Computed values

With PET-OMat-S (machine-learned potential), we obtain for Y2Co4Si3P [P4mm] (remark: without LO-TO splitting) an ω_max(Γ) of 404 cm-1.
With DFT (PBEsol), we obtain for hexagonal Ag2Si3 [P63/mmc] (remark: without LO-TO splitting) an ω_max(Γ) of 432 cm-1.
Calculations on KBi2NbO6 [R3] with WC (remark: doubtful) yield an effective mass of electrons of 1.39 mₑ.
With PET-OMAD-S (machine-learned potential), we obtain for Ge2Sn3C3 [Pm] (+0.75% uniaxial strain along [100]) an atomic volume of 18 Å³ per atom.
With rMS-RPBEl, we obtain for Co3CuAl6 [P3m1] a N(E) within ~0.2 eV of EF of 0.634 states/eV per atom.
With HSE06+D3(BJ), we obtain for Al3Se2S [P3m1] (on the lattice of Ga3Se2S) (remark: doubtful: a control may not isolate what it is meant to, or may not be quite as described) a theoretical band-gap energy of 1.8 eV.
With GW (G0W0@r²SCAN), we obtain for C2H2Cl4 [P21/c] (at 2 GPa) a theoretical Eg^dir of 8.143 eV.
Calculations on orthorhombic Sc2Al2B3N7 [Imm2] (lattice fixed to that of Ga2Al2B3N7) with HSE06 hybrid DFT yield a theoretical band-gap energy of 2.5 eV.
Calculations on C22H12Se4 [P-1] (on the lattice of C22H12S4) with HSE06+D3(BJ) (remark: doubtful: the cell isn't fully relaxed) yield a theoretical Eg^dir of 2.256 eV.
With SCAN+rVV10, we obtain for trigonal ordered SrCd0.5Zn0.5OTe [P3m1] an orientationally averaged effective hole mass (harmonic average) of 0.351 mₑ.
With DFT (PBEsol), we obtain for orthorhombic GeBi3O7 [C2221] a formation energy per atom of -1.3 eV atom⁻¹.
Calculations on rhombohedral Mo3Co3Cu [R3m] (under 12 GPa) with N12 yield a N(E) within ~0.2 eV of EF of 1.108 states/eV per atom, a spin polarization near the Fermi level of -1.67 % and a largest local magnetic moment (spin contribution) of 0.593 μB.
With DFT (PBEsol), we obtain for cubic CoFe2Si [Fm-3m] an atomic volume of 10 Å³ per atom.
Calculations on tetragonal CoPt12Ni3 [P4/mmm] with MACE-MPA-0 (machine-learned potential) yield a G_Hill of 80.22 GPa, a Young's modulus (Voigt–Reuss–Hill average) of 216.8 GPa, an elastic constant C11 of 319.1 GPa, an elastic constant C12 of 205.1 GPa, an elastic constant C13 of 205.4 GPa and an elastic constant C33 of 318.8 GPa.
Calculations on orthorhombic MgY5Mn3Ni3 [Imm2] with MACE-MPA-0 (machine-learned potential) yield a formation energy per atom of 0.0 eV atom⁻¹.
Calculations on Y2Pd5Si2 [P4/mmm] with SevenNet-l3i5 (machine-learned potential) yield a softest optical mode frequency at q = 0 (negative if unstable) of 71.77 cm-1.